DFT results

PBEsol on HSE06 geometries run on gallium nitride, (Cd_Ga–Cd_Ga) defect complex, charge +1, spin 3/2, about C1 symmetry, nucleus: Cd with 4 N at 2.11 to 2.19 Å, part of the defect, 2.14 Å from the atom with the most spin (remark: the isotropic part lacks core polarization) finished: ¹¹¹Cd isotropic hyperfine coupling constant = 95.8 MHz, axial hyperfine parameter b of ¹¹¹Cd (defined by A∥ = a + 2b) = 2.47 MHz